PBE run on Sr2TiNbO6 (P4/mmm) finished: ΔHf = -2.99 eV/atom
r2SCAN run on SnZn3Hf4O12 (Im-3) (remark: doubtful: it includes the strain energy of another functional's geometry) finished: ΔHf = -2.86 eV/atom
r2SCAN+D3(BJ) run on SnCdO2 (tin cadmium oxide) (P4mm) finished: ΔHf = -1.15 eV/atom
PBE run on WSiC2 (P3m1) finished: ΔHf = 0.27 eV/atom